Computed values

niobium titanium vanadium oxide (Nb2TiVO8) (Pmmm), +1.5% biaxial strain in the (001) plane by MACE-MPA-0 (machine-learned potential) => E_strain 6.306 meV per atom, average in-plane stress (tensile positive) 5.646 GPa
Te (Pm-3m), -3.6% biaxial strain in the (001) plane by r2SCAN+D3(BJ) (remark: doubtful: it includes the strain energy of another functional's geometry) => E_strain 11.81 meV per atom
HfTiGe2Si2 (C2), -1.6% uniaxial strain along [001] by SevenNet-0 (machine-learned potential) => E_strain 2.332 meV per atom, tension-positive uniaxial stress -2.929 GPa
indium gallium phosphide (InGaP2) (P3m1), +3% biaxial strain in the (0001) plane by PET-OMat-S+D3(BJ) (machine-learned potential) => E_strain 18.68 meV per atom, average in-plane stress (tensile positive) 4.143 GPa
chalcopyrite CuGaSe2, +2% biaxial strain in the (001) plane by MACE-MPA-0 (machine-learned potential) => E_strain 3.734 meV per atom, average in-plane stress (tensile positive) 1.289 GPa
Ba-Ag-Ga compound BaAg2Ga (R-3m), +1.5% biaxial strain in the (0001) plane by PET-MAD-S 1.6 (machine-learned potential) => E_strain 4.864 meV per atom, average in-plane stress (tensile positive) 1.921 GPa
Ta4VCN4 (Cm), +1.5% uniaxial strain along [001] by PET-MAD-S 1.6 (machine-learned potential) => E_strain 3.773 meV per atom, tension-positive uniaxial stress 7.261 GPa
magnesium zinc oxide (MgZnO2) (P3m1), +4.5% shear strain between [1-100] and [11-20] by rigid-ion Morse (force field) => E_strain 2.412 meV per atom, shear stress σs 1.438 GPa
zinc-blende SiGe, +1.5% biaxial strain in the (001) plane by r2SCAN => E_strain 4.590 meV per atom, average in-plane stress (tensile positive) 2.336 GPa
tantalum niobium phosphide (TaNb2P3) (Imm2), +0.75% shear strain between [010] and [100] by PET-OMat-S (machine-learned potential) => E_strain 0.565 meV per atom, shear stress σs 1.383 GPa
ZrNiSn half-Heusler, -1% biaxial strain in the (001) plane by PBEsol => E_strain 3.527 meV per atom, average in-plane stress (tensile positive) -3.015 GPa
P-AuBr, -4.5% uniaxial strain along [100], other dimensions held by vdW-DF-cx => E_strain 5.274 meV per atom, tension-positive uniaxial stress -1.520 GPa
hexagonal-diamond Ge, +2.4% biaxial strain in the (0001) plane by PBEsol => E_strain 12.64 meV per atom, average in-plane stress (tensile positive) 3.609 GPa
Ge4Si3 (R3m), -3.6% biaxial strain in the (0001) plane, other dimensions held by GFN1-xTB (tight binding) => E_strain 38.98 meV per atom, average in-plane stress (tensile positive) -8.092 GPa
cadmium mercury zinc sulfide (CdHgZnS3) (P3m1), -3.6% biaxial strain in the (0001) plane by LDA => E_strain 20.00 meV per atom, average in-plane stress (tensile positive) -4.013 GPa
Ti2Nb3CN4 (Immm), +1.2% biaxial strain in the (010) plane by PET-OMAD-S (machine-learned potential) => E_strain 5.737 meV per atom, average in-plane stress (tensile positive) 7.231 GPa
indium gallium aluminum arsenide (InGa2AlAs4) (P-4m2), -2.4% uniaxial strain along [100] by GFN1-xTB (tight binding) => E_strain 2.890 meV per atom, tension-positive uniaxial stress -1.671 GPa
β-LiPb (Pm-3m), -3.6% uniaxial strain along [110], other dimensions held by PET-MAD-S 1.6 (machine-learned potential) => E_strain 4.828 meV per atom, tension-positive uniaxial stress -2.014 GPa
magnesium tin oxide (MgSnO3) (R32), -1.2% uniaxial strain along [11-20] by rigid-ion Morse (force field) => E_strain 0.994 meV per atom, tension-positive uniaxial stress -2.326 GPa
hafnium zirconium tantalum nitride (HfZr2Ta3N6) (Pmm2), +1% biaxial strain in the (010) plane by PET-MAD-S 1.6 (machine-learned potential) => E_strain 3.925 meV per atom, average in-plane stress (tensile positive) 5.421 GPa
ZnBi2O6 (Pmn21), -2.4% uniaxial strain along [010] by MACE-MPA-0 (machine-learned potential) => E_strain 2.165 meV per atom, tension-positive uniaxial stress -2.072 GPa
zirconium tin sulfide (ZrSnS4), sheet, +0.8% uniaxial strain in its plane, at right angles to a shortest lattice vector by PET-MAD-S 1.6 (machine-learned potential) => E_strain 0.545 meV per atom, 2D uniaxial stress σ (positive in tension) 0.514 N/m
YSc2In2N5 (Imm2), +1% uniaxial strain along [100], other dimensions held by SevenNet-l3i5 (machine-learned potential) => E_strain 1.225 meV per atom, tension-positive uniaxial stress 3.024 GPa
aluminum indium nitride (Al3InN4) (Pm-3m), -3% uniaxial strain along [110], other dimensions held by PET-OMat-S (machine-learned potential) => E_strain 13.85 meV per atom, tension-positive uniaxial stress -15.57 GPa
low clinoenstatite MgSiO3, +1.6% biaxial strain in the (010) plane by SevenNet-l3i5 (machine-learned potential) => E_strain 3.475 meV per atom, average in-plane stress (tensile positive) 3.110 GPa
magnesium oxide (MgO) (Fm-3m), +4.5% biaxial strain in the (111) plane, other dimensions held by PBEsol => E_strain 43.40 meV per atom, average in-plane stress (tensile positive) 15.40 GPa
Co-Ni-Cu compound CoNiCu (P3m1), -2.4% uniaxial strain along [11-20] by MACE-MPA-0 (machine-learned potential) => E_strain 4.917 meV per atom, tension-positive uniaxial stress -6.104 GPa
molybdenum phosphide (MoP2) (C2/m), +1% uniaxial strain along [010] by MACE-MPA-0 (machine-learned potential) => E_strain 1.019 meV per atom, tension-positive uniaxial stress 2.217 GPa
hexagonal Ge2Bi2Te5, -1.5% biaxial strain in the (0001) plane by rev-vdW-DF2 => E_strain 3.340 meV per atom, average in-plane stress (tensile positive) -1.135 GPa
zinc hafnium tin oxide (Zn2HfSnO6) (R3), +1.6% biaxial strain in the (11-20) plane by PBEsol => E_strain 4.813 meV per atom, average in-plane stress (tensile positive) 4.388 GPa
wurtzite GaP, -1.5% biaxial strain in the (0001) plane by PET-OMat-S (machine-learned potential) => E_strain 5.436 meV per atom, average in-plane stress (tensile positive) -2.833 GPa
NaLaRu2O6 (I-42m), +0.8% biaxial strain in the (001) plane by SevenNet-0 (machine-learned potential) => E_strain 0.751 meV per atom, average in-plane stress (tensile positive) 1.251 GPa